compound, symmetry, functional, result
CoTiWO6, P-31c, r2SCAN+U, d_NN(W–O) 1.92 Å; d_NN(Ti–O) 1.96 Å; d_NN(Co–O) 2.14 Å
La₄SnCBi, Cmcm, r²SCAN, d_NN(La–C) 2.41 Å; d_NN(La–Sn) 3.26 Å; d_NN(La–Bi) 3.44 Å
SrLa₂TeO₇, P2₁/c, r²SCAN, d_NN(Te–O) 1.91 Å; d_NN(La–O) 2.33 Å; d_NN(Sr–O) 2.53 Å
Ca₃BiP, C2/m, r2SCAN+rVV10, d_NN(Ca–P) 2.74 Å; d_NN(Ca–Bi) 3.18 Å